DFT results

According to r2SCAN+rVV10, a gain peak (mostly the antisymmetric C-H stretch of CH3 bonded to C) in the infrared difference spectrum (after less before, reacting groups only, field normal to the surface, 20 cm-1 line width) of the step N-H* + Mo(NtBu)2(NMe2)2 → N-Mo(NtBu)2(NMe2)* + HNMe2 on β-Si3N4(0001) with 6.0 NH2 and 6.0 NH per nm² (1.5 nm² cell) (remark: such values missed their lab check in r2SCAN+rVV10; the product may have lower forms) has a vibrational frequency in the harmonic approximation of 3097 1/cm. According to rev-vdW-DF2, the band of the bend of SiH bonded to three Si (8 modes per cell) beside the reacting site before the step BCl3(g) → BCl2* + Cl* (at two bonded surface atoms (bare Si and bare Si)) on otherwise H-terminated Si(110) (1.3 nm² cell) has an intensity-weighted harmonic frequency ΣI_iω_i/ΣI_i of 607 1/cm.